First-principles data

r²SCAN+rVV10 gives Mo(CO)6 adsorbed on a full inhibitor layer of trichloro(propyl)silane (bound by Si(nPr)Cl3 → SiC3H7* + 3 Cl*; 1.3 per nm²) on bare W(110) surface (simulation cell cross-section 1.48 nm²) (remark: the adsorbed molecule has taken so much charge that it has all but reacted; the inhibitors move aside, over an unknown barrier) a shortest distance from the molecule's C to the surface's W of 2.10 angstrom, a height of the precursor Mo atom above the topmost heavy atom of the undisturbed layer of -1.7 angstrom and an adsorbate net charge from Bader analysis of -3.69 e.